DFT results

Compound & Symmetry & Method & Resistivity rise at 300 K [% per K] & Resistivity at 77 K [μΩ cm] & Resistivity of 8nm wire along best of three axes at 300 K [μΩ cm] & Current weighted mean free path at 300 K [nm] & Drude lifetime at 300 K [fs] & Electronic thermal conductivity by Wiedemann Franz at 300 K [W/(m K)] \\
\hline
intermetallic BaPt$_{3}$Cu$_{2}$ & P6/mmm & PBEsol + spin-orbit coupling & 0.35 & 6.3 & 59 & 9.1 & 18 & 23 \\
LaPdSb2 & P4/nmm & DFT-r2SCAN & 0.34 & 22 & 89 & 2.6 & 3.6 & 7.6 \\
intermetallic BaPd$_{2}$In$_{3}$ & Cmcm & DFT-r2SCAN & 0.34 & 9.0 & 63 & 5.4 & 9.0 & 17 \\
intermetallic Zr$_{3}$Al & Pm-3m & DFT-r2SCAN & 0.36 & 5.7 & 55 & 4.3 & 9.5 & 20 \\
yttrium palladium zinc silicide Y$_{3}$PdZn$_{3}$Si$_{2}$ & P-62m & DFT-r2SCAN & 0.36 & 11 & 75 & 4.3 & 9.1 & 11 \\
intermetallic ScNi & Pm-3m & DFT-r2SCAN & 0.36 & 1.4 & 13 & 9.0 & 14 & 88 \\
Ti$_{8}$ON$_{7}$ & Fm-3m & DFT-r2SCAN & 0.45 & 2.1 & 39 & 4.0 & 7.1 & 23 \\
intermetallic DyCuPb & P6$_{3}$mc & DFT-r2SCAN & 0.35 & 5.3 & 74 & 31 & 44 & 28 \\
cubic Laves phase SrPd$_{2}$ & - & DFT-r2SCAN & 0.35 & 3.7 & 56 & 23 & 31 & 39 \\
TaSiAs & P4/nmm & PBEsol + spin-orbit coupling & 0.38 & 7.1 & 85 & 8.6 & 19 & 14 \\
Y$_{4}$AsPSe$_{2}$ & P2/m & DFT-r2SCAN & 0.37 & 2.9 & 40 & 9.5 & 12 & 37 \\
intermetallic LaPdAu$_{4}$ & P-6m2 & PBEsol + spin-orbit coupling & 0.34 & 6.6 & 29 & 6.4 & 11 & 25 \\
ZrZn & Pm-3m & DFT-r2SCAN & 0.35 & 5.1 & 93 & 20 & 49 & 26 \\
molybdenum palladium nitride Mo$_{3}$Pd$_{2}$N & P4$_{1}$32 & DFT-r2SCAN & 0.39 & 14 & 200 & 5.9 & 20 & 6.7 \\
Sc3AgGa5 & P-62m & DFT-r2SCAN & 0.36 & 11 & 80 & 3.8 & 7.5 & 11 \\
Ti4GaN2 & Cmcm & DFT-r2SCAN & 0.43 & 2.9 & 26 & 5.4 & 15 & 21 \\